Simulation summary

formula, space group, system, method, remark, result
amorphous InGaZnO4 (cooled at 3 K/ps), -, "Zn atom (bonded to 4 O; 3.54 Å from the defect) at interstitial H (charge +1; as a hydroxyl; nearest metals Ga at 2.3 Å, In at 2.5 Å, In at 2.8 Å, In at 3.1 Å and Zn at 3.2 Å)", LAK on r2SCAN geometries, such values missed their lab check; a learned potential made the glass, ⁶⁷Zn quadrupole coupling C_Q (eQV_zz/h) -16.6 MHz
hydrolysis of Si(NHSiH3)(OSiH3)(OH)-NHSiH3 (a SiON cluster model) at the Si-N bond by liquid water, -, "in neat water with 3 additional explicit waters, associative route", r2SCAN-D4/SMD//B3LYP-D4, this method missed its lab check; the change with temperature is unreliable; ωB97M-V's Si-N barriers are far below those from measured etch rates, log10 of the pseudo-first-order Eyring rate constant per bond in s⁻¹ at 80 °C in pure water 0.5; log10 of the pseudo-first-order Eyring rate constant per bond in s⁻¹ at 160 °C in pure water 0.9
"otherwise clean Si(001)-2×1, with its top layer of Ge", -, "reaction PH* → P* + H* (decomposition of an adsorbed fragment; the group's H moves to a surface Ge atom that is two bonds from its site) bridging the two atoms of one dimer (Ge and Ge), 2.36 nm² cell", transition-state theory on RPBE//r2SCAN+rVV10, r2SCAN+rVV10 missed its lab check on barriers, "log₁₀ of the first-order rate constant for barrier crossing at 400 °C, in s⁻¹ 2.8; log₁₀ of the first-order rate constant for barrier crossing at 600 °C, in s⁻¹ 5.1; log₁₀ of the first-order rate constant for barrier crossing at 800 °C, in s⁻¹ 6.6; log₁₀ of the first-order rate constant for barrier crossing at 1000 °C, in s⁻¹ 7.6"
near-interface C dangling bond with three Si back-bonds at Al2O3/4H-SiC(0001), -, "distance from interface 2 1.0 Å, within 4H-SiC, (000-1) C-face in contact with Al2O3", r2SCAN, one site in one model; the same calculation in HSE06 failed its lab check, "ε(0/-1) − E_VBM, 4H-SiC 1.02 eV"
adatom of H on free-standing monolayer WSe2 (2H) under 4% biaxial tension, -, -, r2SCAN+rVV10, depends on the cell's size; the same atoms are lower as another defect; such values missed their lab check, (+1/0) donor level above the valence band 0.61 eV; donor ionization energy (+1/0) 0.51 eV; (+1/0) transition level referenced to vacuum -4.79 eV; acceptor ionization energy (0/-1) 1.28 eV; (0/-1) acceptor level below the conduction band -0.17 eV; (0/-1) transition level referenced to vacuum -4.12 eV
TiSi2 (titanium disilicide), #70, "Si-site Ge at a (001) planar stacking fault (SF), fault vector 1/4[110], cell axes ordered b < a < c", RPBE on r2SCAN geometries, not checked against measurements, segregation energy at the site closest to the fault plane (negative = bound) -0.024 eV
gaseous pyrimidine, -, -, B2GP-PLYP-D3(BJ)//ωB97X-D3(BJ), -, vertical ionization energy 9.67 eV
Cu solute at the Σ3 (112)[1-10] STGB in fcc Rh, -, solute coverage of one atom per 0.71 nm², PBEsol, only its sign in r2SCAN was checked against measurements, "free-surface minus interface segregation energy per solute atom (Rice-Wang, negative = embrittling), with the solute at its as-cleaved surface site -0.23 eV"
pair of neutral H and Na atoms in vacuum, -, "state: lowest found, energy reference: free atoms", scalar-relativistic MP2, not checked against measurements, interaction potential at an internuclear distance of 1.2 Å 1.014 eV; interaction potential at an internuclear distance of 1.3 Å 0.026 eV; interaction potential at an internuclear distance of 1.4 Å -0.666 eV
gaseous MoEtCl, -, name: chloro(ethyl)molybdenum, B2GP-PLYP-D3(BJ)//ωB97X-D3(BJ), not checked against measurements; spin-contaminated, vertical EA 0.49 eV
MoOCl3/β-Mo2N(001) (mixed Mo/N termination), -, -, detailed balance with unit sticking on RPBE//rev-vdW-DF2, the same calculation in rev-vdW-DF2 missed its lab check on binding energies, base-10 logarithm of the desorption rate constant in s⁻¹ at 200 °C -18.2; base-10 logarithm of the desorption rate constant in s⁻¹ at 300 °C -11.6; base-10 logarithm of the desorption rate constant in s⁻¹ at 400 °C -6.9
Cr-doped tetragonal (P42/nmc) Hf0.5Zr0.5O2 with Cr on 18.8% of cation sites and compensating vacancies on 4.69% of O sites, -, "0 GPa, Hf13Zr13Cr6O61 quasirandom supercell, single configuration", r2SCAN, "the same calculation in r2SCAN+rVV10 missed its lab check; the tetragonal cell is distorted, and is tetragonal only on average", "mean strain-clamped static permittivity, electronic plus ionic 27.7; ε_min^S (static, smallest principal value) 21.2; median principal value of the static relative permittivity tensor, constant strain 27.1; largest eigenvalue of the static dielectric tensor at fixed strain 34.7"
uncovered (-111) face of HfO2 in the monoclinic phase, -, "one impact of a neutral 50 eV Ar atom, incident along the normal, aimed at a point 0.1 Å from the middle of the widest gap between the top atoms, on a line that passes 0.30 Å from O 2.0 Å below the top and 1.78 Å from Hf 1.5 Å below the top, slab at 0 K", r2SCAN, "not checked against measurements; one trajectory, not a mean", "lasting energy change (of the relaxed slab holding the Ar and whatever left it, at rest, over the untouched slab and the free projectile) 8.38 eV"
Ta2N (ditantalum nitride), #162, "vacancy-mediated nickel diffusion, substitutional on the Ta site, paired with V_Ta", optB86b-vdW on r2SCAN geometries, not checked against measurements, solute–vacancy binding energy (positive = attractive) 0.29 eV
pristine Ru(0001), -, "bis(cyclopentadienyl)ruthenium adsorbed on a full inhibitor layer of acetic acid (bound by AcOH → C2H3O2* + ½ H2; 7.6 per nm²), less one molecule per cell,, cell footprint 1.57 nm², gas pressure set to 10 Pa", transition-state theory on rev-vdW-DF2//r2SCAN+rVV10, not checked against measurements; with estimated vibrations, "log10(equilibrium coverage) of the molecularly adsorbed species at 250 °C, as a fraction of sites and with reactions neglected -9.4"
wet chemical oxidation of the Si-Ge bond in SiGe (cluster model Si(GeH3)F2-GeH3) by aqueous H2O2, -, "microsolvated by 3 additional H2O, c(etchant) = 1 mol/L, oxidation in multiple steps", r2SCAN-D4/SMD//B3LYP-D4, this method missed its lab check; the change with temperature is unreliable; ωB97M-V's barriers for Ge and SiGe are far above those from measured etch rates, base-10 logarithm of the per-bond Eyring rate in s⁻¹ at 80 °C and an etchant concentration of 1 mol L⁻¹ 7.1